Q: What does DFT-r2SCAN give for an H that isn't a hydroxyl's at an O vacancy holding one H (charge 0; with one electron trapped on metals) in amorphous InGaZnO4 of low density (5.53 g/cm³) (remark: not checked against measurements; a learned potential made the glass; such forms are almost never the stable ones; some sites may ionize in a larger cell)?
A: The isotropic ¹H hyperfine coupling (mean over the 3 sites where it's bonded to 1 In and 1 Zn) is 93 MHz.

Task: estimate the LAK on r²SCAN geometries result for an H atom (neighbours Zn at 1.77 Å (which has 4 O), Ga at 1.95 Å (4 O); nearest O at 2.10 and 2.25 Å) with the most spin in its sphere at an O vacancy holding two H (charge +1; as two H on metals; the missing O was bonded to 2 Ga and 2 Zn; nearest metals Ga at 2.2 Å, Zn at 2.4 Å, Ga at 2.4 Å, Zn at 2.6 Å and Ga at 3.6 Å) in amorphous ternary oxide containing gallium and zinc in a mole ratio of 2 to 1 (remark: a learned potential made the glass; this form is never the stable one in HSE06).
Answer: isotropic ¹H hyperfine coupling 858 MHz, principal ¹H hyperfine value (smallest in size) 854 MHz, principal ¹H hyperfine value (middle in size) 858 MHz and principal ¹H hyperfine value (largest in size) 861 MHz

Q: What does DFT-r2SCAN give for an H atom (neighbours Ga at 1.71 Å (which has 3 O), Ga at 1.74 Å (4 O); nearest O at 2.50 and 2.58 Å) at an O vacancy holding one H (charge 0; as H on metal; the missing O was bonded to 3 Ga; nearest metals Ga at 1.8 Å, Ga at 1.8 Å, Ga at 1.9 Å, Ga at 3.1 Å and Ga at 3.7 Å) in a-Ga2O3 (remark: not checked against measurements; a learned potential made the glass; this form is never the stable one in HSE06)?
A: The isotropic ¹H hyperfine coupling is -0.8 MHz, the principal ¹H hyperfine value (smallest in size) is 1.6 MHz, the principal ¹H hyperfine value (middle in size) is -1.8 MHz and the principal ¹H hyperfine value (largest in size) is -2.2 MHz.

Q: What does HSE06 on r²SCAN geometries give for an H atom (neighbours Zn at 1.66 Å (which has 4 O), Zn at 1.78 Å (3 O); nearest O at 2.28 and 2.42 Å) at interstitial H (charge 0; as H on metal; nearest metals Zn at 1.7 Å, Zn at 1.8 Å, In at 2.8 Å, Zn at 2.9 Å and Zn at 3.3 Å) in amorphous ternary oxide containing indium and zinc in a mole ratio of 1 to 2 (remark: a learned potential made the glass; the structure isn't a minimum in HSE06; this form is never the stable one in HSE06)?
A: The isotropic ¹H hyperfine coupling is 631 MHz, the principal ¹H hyperfine value (smallest in size) is 629 MHz, the principal ¹H hyperfine value (middle in size) is 631 MHz and the principal ¹H hyperfine value (largest in size) is 633 MHz.

Q: What does LAK on r²SCAN geometries give for an H atom (no metal; nearest O at 2.75 and 2.83 Å; H at 0.746 Å) at an O vacancy holding two H (charge +1; as H2; the missing O was bonded to 3 Ga; nearest metals Ga at 1.7 Å, Ga at 2.6 Å, Ga at 2.8 Å, Ga at 2.9 Å and Ga at 3.4 Å) in amorphous ternary oxide containing gallium and zinc in a mole ratio of 5 to 1 (remark: not checked against measurements; a learned potential made the glass; this form is never the stable one in HSE06)?
A: The isotropic ¹H hyperfine coupling is 4.2 MHz, the principal ¹H hyperfine value (smallest in size) is 1.2 MHz, the principal ¹H hyperfine value (middle in size) is 2.7 MHz and the principal ¹H hyperfine value (largest in size) is 8.6 MHz.

Q: What does DFT-r2SCAN give for an H atom (neighbours Zn at 1.73 Å (which has 4 O), Zn at 2.00 Å (4 O); nearest O at 2.56 and 2.62 Å) with the most spin in its sphere at interstitial H (charge 0; as H on metal; nearest metals Zn at 1.7 Å, Zn at 2.0 Å, Ga at 3.0 Å, Ga at 3.1 Å and Ga at 3.1 Å) in amorphous ternary oxide containing gallium and zinc in a mole ratio of 1 to 1 (remark: a learned potential made the glass; this form is never the stable one in HSE06)?
A: The isotropic ¹H hyperfine coupling is 772 MHz, the principal ¹H hyperfine value (smallest in size) is 770 MHz, the principal ¹H hyperfine value (middle in size) is 772 MHz and the principal ¹H hyperfine value (largest in size) is 773 MHz.